Simulation summary

Within LAK, CaMgSi (Pnma) is found to have a net spin moment of 0.00 μ_B/atom.